formula  system  functional  remark  result
interstitial H near the interface of amorphous Al2O3 on ZnO(11-20)  5.5 Å into the ZnO from interface 1, bonded to 1 O at charge +1, bonded to 3 Zn at charge -1  HSE06 hybrid DFT  one site in one model; this method missed its lab check  isotropic H-1 hyperfine coupling of the atom with the most spin (charge state 0) 1131.9 MHz
H interstitial near the o-Hf0.5Zr0.5O2(100)/a-Al2O3 interface  2.1 Å into the amorphous Al2O3 from interface 2, bonded to 1 O at charge +1, bonded to 1 Al at charge -1  HSE06 hybrid DFT  one site in one model; this method missed its lab check  isotropic H-1 hyperfine coupling of the atom with the most spin (charge state 0) 1228.5 MHz
interstitial H near the interface of amorphous SiO2 on monolayer MoS2  7.7 Å into the amorphous SiO2 from interface 2, bonded to 1 O at charge +1, bonded to 1 Si at charge -1  HSE06+D3(BJ)  one site in one model; this method missed its lab check  isotropic H-1 hyperfine coupling of the atom with the most spin (charge state 0) 1460.7 MHz
O vacancy with 2 H atoms added near the interface between orthorhombic Hf0.5Zr0.5O2(100) and amorphous SiO2  5.9 Å into the orthorhombic Hf0.5Zr0.5O2 from interface 1  HSE06 hybrid DFT  one site in one model; this method missed its lab check  isotropic H-1 hyperfine coupling of the atom with the most spin (charge state +1) 359.9 MHz